First-principles data

Crystal & Space group & Theory & Rigidity modulus [GPa] & Young's modulus (Y) [GPa] \\
\hline
V$_{2}$MoRu & Fm$\bar{3}$m, #225 & DFT (PBEsol) & 121 & 316 \\
La$_{2}$NiO$_{4}$ & P4$_{2}$/ncm, #138 & r²SCAN+U & 54 & 143 \\